Computed values

Compound; Case; Theory; Remark; Result
gaseous TiCl2Br2; name: dibromodichlorotitanium; binary-encounter-Bethe (BEB) theory on Hartree-Fock orbitals with an ωB97M-V threshold; "not checked against measurements; Hartree-Fock's electronic state may differ from DFT's"; "total EI cross section (100 eV) 15.3 Å²; total EI cross section (200 eV) 11.9 Å²; total EI cross section (500 eV) 6.83 Å²; total EI cross section (1000 eV) 4.11 Å²"
step in which adsorbed AlH(CH3)2 and adsorbed IrCl(CO)3 react to give adsorbed AlH(CH3)2Cl and adsorbed Ir(CO)3 on Al/Ir-terminated IrAl(110); -; r2SCAN+rVV10//rev-vdW-DF2; "the same calculation in rev-vdW-DF2 missed its lab check; a bond is so stretched that an adsorbate may be little more than its pieces; the barrier may be far too high, as the path may not begin at the reactant's lowest pose; only an estimate, as no saddle converged"; E_TS − E_IS, with the reactants adsorbed separately as the initial state 0.64 eV
gas-phase DEA channel TaCl2(OH) + e⁻ → TaCl2⁻ + OH; -; B2GP-PLYP-D3(BJ)//ωB97X-D3(BJ); "not checked against measurements; a ground state's spin is unsure"; thermochemical threshold at 0 K 3.91 eV
H2O on the Si-terminated (10-12) surface of TaSi2; -; rev-vdW-DF2; -; "ΔZPE_ads 0.08 eV; net Bader charge of the adsorbate -0.02 e; ΔΦ upon adsorption (1 adsorbate per 1.53 nm²) -0.39 eV; largest harmonic frequency of the adsorbed species 3625 cm^-1"
SiF2(NH2) + F⁺ + 2e⁻ channel in the electron ionization of gas-phase SiF3(NH2); -; r2SCAN-D4//ωB97X-D3(BJ); not checked against measurements; thermochemical threshold at 0 K 24.36 eV
amorphous InGaZnO4 of low density (5.53 g/cm³); "In atom (with a share of the trapped electrons; neighbours O at 2.16, 2.16, 2.20 and 2.25 Å; nearest metal Ga at 2.65 Å; 1.69 Å from the defect) at an O vacancy (charge 0; the missing O was bonded to 3 In and 1 Ga; nearest metals In at 1.7 Å, Ga at 1.8 Å, In at 2.4 Å, In at 2.6 Å and Zn at 3.3 Å)"; HSE06 on r2SCAN geometries; "such values missed their lab check, which had only other elements; a learned potential made the glass"; "¹¹⁵In quadrupole coupling C_Q (eQV_zz/h) 254 MHz; EFG tensor asymmetry 0.43"
a-InGaZnO (In:Ga:Zn = 2:1:2); hydroxyl's O at interstitial H (charge +1); LAK with a full core hole on r2SCAN geometries; "such values missed their lab check; a learned potential made the glass; some sites aren't minima in HSE06; some sites include a lasting rearrangement of the glass"; "centre of gravity of the oxygen K-edge absorption spectrum over 528–548 eV, with 1 eV broadening and calibration to the measured peak of ZnO, averaged across 14 sites 539.37 eV; min E_centroid across 14 sites for O K-edge XAS (528–548 eV, 1 eV broadening, calibrated on the measured ZnO peak) 538.95 eV; highest O K-edge XAS centroid among 14 sites (528–548 eV window, 1 eV broadening, aligned to the experimental peak of ZnO) 539.89 eV; O K-edge NEXAFS centroid variability between sites (1 SD, n = 14) 0.31 eV; E_centroid (O K-edge XAS, 528–548 eV, 1 eV broadening, calibrated to expt. ZnO peak, avg. of the 3 sites bonded to 2 In + 1 Zn) 539.44 eV; E_centroid (O K-edge XAS, 528–548 eV, 1 eV broadening, calibrated to expt. ZnO peak, avg. of the 3 sites bonded to 1 In + 1 Zn) 539.43 eV"
Si(100)-(2×1):F with one F on each dimer atom; "etch step F2(g) → F (on a further Si) + F (on its neighbour Ge and a further Si), with the surface's Ge-Si parted (the first reaction of F2 near the Si-Ge dimer bond of (*Ge)2(*GeF)SiF; Ge in place of three of the site's Si neighbours), 1.18 nm² supercell"; transition-state theory on r2SCAN+rVV10; "this method missed its lab check on barriers; another bond may react more easily"; "log10 of the gas-surface reaction rate per open site in s⁻¹ at 1 Torr and 25 °C, gas phase as the initial state 5.0; log10 of the gas-surface reaction rate per open site in s⁻¹ at 1 Torr and 250 °C, gas phase as the initial state 4.3; log10 of the gas-surface reaction rate per open site in s⁻¹ at 1 Torr and 600 °C, gas phase as the initial state 4.1"
gaseous Si(O)HMe; name: hydrido(methyl)oxosilicon; ωB97M-V//ωB97X-D3(BJ); -; "Si 3p character of the excess-electron orbital in the relaxed anion 45 %; O 2p character of the excess-electron orbital in the relaxed anion 20 %; Si 3s character of the excess-electron orbital in the relaxed anion 13 %; H 1s character of the excess-electron orbital in the relaxed anion 8 %; fraction of the relaxed anion's excess-electron orbital outside the occupied free-atom shells 10 %; r.m.s. radius of the attached electron's orbital in the geometry-optimised anion 1.9 Å"
amorphous Ta2O5; reaction Ta-O + NH3 → Ta-NH2 + H-O of one molecule with one Ta-O bond, at one 2.04 Å bond picked for a low transition state, with the attacked Ta bonded to 6 O, and the leaving O to 2 Ta at an angle of 110° to the bond; r2SCAN+rVV10; "this method missed its lab check on reaction energies; a learned potential made the glass; other bonds change too; the search is unsure in glasses with a metal; the attacked bond doesn't fully break"; "Δ_rG at 25 °C and gas partial pressures of 1 bar each 0.46 eV; Δ_rG at 400 °C and gas partial pressures of 1 bar each 1.07 eV; Δ_rG at 900 °C and gas partial pressures of 1 bar each 1.83 eV"
HNMe2 adsorbed on Ge(100)-(2×1), with one OH and one H on each dimer, and every OH on the same side of the row; coverage 0.78 per nm², intact; r2SCAN+rVV10; -; "slab deformation energy 0.14 eV; molecular deformation energy on adsorption 0.01 eV; ΔE_int of the deformed adsorbate and slab -0.97 eV; ΔE_c,nl on adsorption (nonlocal dispersion term) -0.20 eV"
reaction [Ta(O2)2(OH)2(H2O)]⁻(aq) ⇌ [Ta(O2)2(OH)3]²⁻(aq) + H⁺(aq); ligand, in any protonation state: peroxide; PBE0-D3(BJ)/SMD//B3LYP-D4 with 12 explicit outer waters; "the same calculation in ωB97M-V/SMD missed its lab check; the method's mean absolute error on like measurements is 2.2 log units"; acidity constant pK_a at 25 °C 7.4